First-principles data

ωB97M(2)//PBE0-D3(BJ) gives the gas-phase reaction InH2(tBu) → InH2 + tBu (remark: not checked against measurements) a bond dissociation enthalpy at 298 K of 224.3 kJ/mol. CCSD(T)//PBE0-D3(BJ) gives the gas-phase reaction LaMe3 → LaMe2 + Me (remark: not checked against measurements) a bond dissociation enthalpy at 298 K of 256.0 kJ/mol. PBE0-D3(BJ) predicts that the gas-phase reaction Ir(EtCp)(chd) → Ir(chd) + EtCp (chd: 1,3-cyclohexadiene) (remark: not checked against measurements) has a bond dissociation enthalpy at 298 K of 517.6 kJ/mol and a reaction entropy at 298 K and 1 bar of 221 J/(mol K). CCSD(T)//PBE0-D3(BJ) predicts that the gas-phase reaction PdMe2(cod) → PdMe(cod) + Me (cod: 1,5-cyclooctadiene) (remark: not checked against measurements) has a bond dissociation enthalpy at 298 K of 249.7 kJ/mol. ωB97M(2)//PBE0-D3(BJ) predicts that the gas-phase reaction AlCl(NH2)2 → AlCl(NH2) + NH2 (remark: not checked against measurements) has a bond dissociation enthalpy at 298 K of 449.9 kJ/mol. PBE0-D3(BJ) gives the gas-phase reaction Mn(Me-amd)2 → Mn(Me-amd) + Me-amd (Me-amd: N,N'-dimethylacetamidinato) (remark: not checked against measurements) a bond dissociation enthalpy at 298 K of 364.9 kJ/mol and a reaction entropy at 298 K and 1 bar of 185 J/(mol K). r²SCAN-D4//PBE0-D3(BJ) gives the gas-phase reaction Si(NMe2)3(NC4H8) → Si(NMe2)3 + NC4H8 (NC4H8: pyrrolidino) (remark: not checked against measurements) a bond dissociation enthalpy at 298 K of 366.3 kJ/mol. ωB97M-V//PBE0-D3(BJ) predicts that the gas-phase reaction Zr(NMe2)(OH)3 → Zr(OH)3 + NMe2 (remark: not checked against measurements) has a bond dissociation enthalpy at 298 K of 352.6 kJ/mol, a Gibbs energy of reaction at 298 K and 1 bar of 301 kJ/mol, a Gibbs energy of reaction at 500 K and 1 bar of 266 kJ/mol and a Gibbs energy of reaction at 700 K and 1 bar of 232 kJ/mol. ωB97M-V//PBE0-D3(BJ) gives the gas-phase reaction InF3 → InF2 + F (remark: not checked against measurements) a bond dissociation enthalpy at 298 K of 425.8 kJ/mol, a Gibbs energy of reaction at 298 K and 1 bar of 384 kJ/mol, a Gibbs energy of reaction at 500 K and 1 bar of 355 kJ/mol and a Gibbs energy of reaction at 700 K and 1 bar of 326 kJ/mol. r²SCAN-D4//PBE0-D3(BJ) gives the gas-phase reaction LaCp2(iBu) → LaCp2 + iBu (remark: not checked against measurements) a bond dissociation enthalpy at 298 K of 239.2 kJ/mol. ωB97M-V//PBE0-D3(BJ) predicts that the gas-phase reaction Hf(OtBu)4 → Hf(OtBu)3 + OtBu (remark: not checked against measurements) has a bond dissociation enthalpy at 298 K of 503.2 kJ/mol, a Gibbs energy of reaction at 298 K and 1 bar of 448 kJ/mol, a Gibbs energy of reaction at 500 K and 1 bar of 407 kJ/mol and a Gibbs energy of reaction at 700 K and 1 bar of 366 kJ/mol. ωB97M(2)//PBE0-D3(BJ) predicts that the gas-phase reaction SiCl4(AsH3) → SiCl4 + AsH3 (remark: not checked against measurements; a ligand is only loosely held) has a bond dissociation enthalpy at 298 K of 2.2 kJ/mol.